Simulation summary

Within DD-PBE0, vacancy–hydrogen complex with two H in one V_O in low-density amorphous InGaZnO4 (4.75 g/cm³) (Fermi level at the conduction band minimum, against ½O2 and ½H2) (remark: a learned potential made the glass; not checked against measurements) is found to have a SD of E_form over sites (charge state +2) of 0.55 eV and a SD of E_form over sites (charge state 0) of 0.54 eV.